Simulation summary

formula & case & method & remark & result \\
\hline
fragmentation of surface-bound Mo(NH)Br$_2$ into surface-bound MoBr$_2$ and NH on the (001) face of beta-Mo$_2$N terminated by molybdenum and nitrogen & - & optB88-vdW//rev-vdW-DF2 & the same calculation in rev-vdW-DF2 missed its lab check; the saddle has no imaginary mode on a rigid slab & activation barrier from the adsorbed reactant 0.71 eV \\
gas-phase reaction Ni(dmp)2 → Ni(dmp) + dmp & dmp: 3-dimethylaminopropyl & ωB97M-V//PBE0-D3(BJ) & not checked against measurements; unsure, as CCSD(T) disagrees & bond dissociation enthalpy at 298 K 295.6 kJ/mol; Gibbs energy of reaction at 298 K and 1 bar 220 kJ/mol; Gibbs energy of reaction at 500 K and 1 bar 168 kJ/mol; Gibbs energy of reaction at 700 K and 1 bar 116 kJ/mol \\